Task: estimate the SevenNet-l3i5 (machine-learned potential) result for AgZrSiAs (P4/nmm, #129).
Answer: arithmetic mean of the Voigt and Reuss shear moduli 36.47 GPa, isotropic Young's modulus in the Voigt–Reuss–Hill (VRH) scheme 98.42 GPa, c11 151.2 GPa, c12 112.8 GPa, c13 77.62 GPa and c33 147.8 GPa

Q: What does GFN1-xTB (tight binding) give for Al3P2As (P3m1)?
A: The arithmetic mean of the Voigt and Reuss shear moduli is 34.53 GPa, the isotropic Young's modulus in the Voigt–Reuss–Hill (VRH) scheme is 88.83 GPa, the c11 is 123.6 GPa, the c12 is 46.44 GPa, the c13 is 38.01 GPa and the c33 is 131.4 GPa.

Task: estimate the SevenNet-l3i5 (machine-learned potential) result for Al₇Rh₃Co₄ (P3m1, #156).
Answer: arithmetic mean of the Voigt and Reuss shear moduli 45.71 GPa, isotropic Young's modulus in the Voigt–Reuss–Hill (VRH) scheme 124.2 GPa, c11 190.8 GPa, c12 111.4 GPa, c13 118.8 GPa and c33 257.9 GPa

Q: What does DFT-PBEsol give for NbN (I41md)?
A: The arithmetic mean of the Voigt and Reuss shear moduli is 250.0 GPa, the isotropic Young's modulus in the Voigt–Reuss–Hill (VRH) scheme is 602.1 GPa, the c11 is 733.2 GPa, the c12 is 158.4 GPa and the c13 is 154.7 GPa.
In experiments on NbN (hexagonal), the Young's modulus is 480 GPa. In experiments on NbN (phase not stated), the shear modulus is 156 GPa (isotropic average).

Task: estimate the DFT-PBE result for TiPbBa₂O₆ (Fm3̄m, #225).
Answer: arithmetic mean of the Voigt and Reuss shear moduli 77.75 GPa, isotropic Young's modulus in the Voigt–Reuss–Hill (VRH) scheme 194.6 GPa, c11 235.4 GPa, c12 78.16 GPa and c44 77.16 GPa

Task: estimate the PET-OMat-S (machine-learned potential) result for CrTa₂CN₂ (P6̄m2, #187).
Answer: arithmetic mean of the Voigt and Reuss shear moduli 168.4 GPa, isotropic Young's modulus in the Voigt–Reuss–Hill (VRH) scheme 420.2 GPa, c11 485.1 GPa, c12 141.0 GPa, c13 147.2 GPa and c33 684.1 GPa

Q: What does DFT-PBE give for MgHgSeTe (Pmm2) (on the lattice of CdHgSeTe)?
A: The arithmetic mean of the Voigt and Reuss shear moduli is 13.75 GPa, the isotropic Young's modulus in the Voigt–Reuss–Hill (VRH) scheme is 36.00 GPa, the polycrystalline Poisson's ratio ν (Hill average) is 0.309, the polycrystalline longitudinal sound velocity is 3.046 km s⁻¹ and the shear sound speed (polycrystalline) is 1.601 km s⁻¹.

Task: estimate the SevenNet-l3i5 (machine-learned potential) result for NiPt₂Pd (Pmmm, #47).
Answer: arithmetic mean of the Voigt and Reuss shear moduli 56.92 GPa, isotropic Young's modulus in the Voigt–Reuss–Hill (VRH) scheme 157.3 GPa, polycrystalline Poisson's ratio ν (Hill average) 0.382, polycrystalline longitudinal sound velocity 4.330 km s⁻¹, shear sound speed (polycrystalline) 1.894 km s⁻¹ and Debye temperature (elastic) 260.9 K